First-principles data

With PBE+D3(BJ), we obtain for a sheet of beta-V₂O₅ in P2₁/m, No. 11 (1 layer thick) (remark: doubtful) a harmonic mean of the directional hole effective masses of 4.267 m_0.
With PBE+D3(BJ), we obtain for As incorporated on the Te sublattice (site 3 of 9) in Bi₂Sb₄Te₉ in P1, No. 1 (1 out of 18) a theoretical E_gap (HOMO-LUMO) of 0.000 eV.
Calculations on the (010) surface of SiGe in Ama2 (16.6 Å film, hydrogen-capped) with DFT-PBE yield an IP of 4.59 eV.
With r2SCAN+D3(BJ), we obtain for La incorporated on the Y sublattice in YBr in P3̄m1, No. 164 (25% La-doped) a lattice parameter a of 3.809 Å, a cell length c of 10.08 Å, a mean dopant–neighbour distance over the 3 closest atoms of 3.042 Å and a volumetric strain based on volume per atom of 3.526 %.
With PET-OMat-S (machine-learned potential), we obtain for the (100) surface of InAl4Sb5 in Imm2 (4.5 Å film) a surface energy of 0.42 J m⁻².
Calculations on a (010) slab of Mg₂Zn₃Te₅ in R3m, No. 160 (4.4 Å thick layer) with PET-OMat-S (machine-learned potential) yield a surface energy of 0.20 J m⁻².
Calculations on a (112̄0) slab of Al₄PAs₂Sb in P3m1, No. 156 (6.1 Å thick layer) with PBE0@PBE yield a theoretical E_gap of 2.02 eV.
Calculations on Bi incorporated on the S sublattice (site 2 of 2) in BaSrS₂O₆ in Pm, No. 6 (12.5% Bi-doped) with PBE+D3(BJ) (remark: doubtful) yield a net μ_spin per cell of 1 μB.
With PET-OMat-S (machine-learned potential), we obtain for the (010) surface of Ni2GeSi in Pmc21 (5.7 Å film) a surface energy of 1.78 J m⁻².
Calculations on P incorporated on the Te sublattice (next to 2 Bi and 1 Sb) in BiSbSeTe₂ in Pm, No. 6 (25% P-doped) with r2SCAN+D3(BJ) yield a theoretical E_gap (HOMO-LUMO) of 0.000 eV.
With DFT-PBE, we obtain for MoW₂O₉ in P3̄m1, No. 164 (remark: doubtful: it includes the strain energy of another functional's geometry) a ΔH_mix relative to WO₃ (Pm3̄m) and MoO₃ (Pm3̄m) of 1.917 meV/atom.
Calculations on Ga incorporated on the Zn sublattice in Pt₆ZnSn in P4/mmm, No. 123 (1 out of 4) with WC yield an average DOS within approximately ±0.4 eV of the Fermi level of 0.609 states/eV per atom.